Task: estimate the r2SCAN result for chernovite-(Y) (yttrium arsenate).
Answer: cell parameter a 7.071 Å, lattice parameter c 6.316 Å, ρ$_{calc}$ 4.792 g/cm^3 and average nearest-neighbor distance 1.796 Å
When it is measured, a = 7.039, c = 6.272 Å (chernovite, single crystal) and the density is 4.866 g/cm³ (chernovite, single crystal, calculated from X-ray cell).

Q: What does PBEsol give for ordered Mg$_{0.5}$Hg$_{0.5}$Se (P3m1, #156) (-2.25% uniaxial strain along [1-100])?
A: The cell parameter a is 4.232 Å, the lattice parameter c is 6.951 Å, the ρ$_{calc}$ is 5.798 g/cm^3, the average nearest-neighbor distance is 2.592 Å, the shortest Se–neighbor distance in the first coordination shell is 2.570 Å and the maximum first-shell bond length around selenium is 2.654 Å.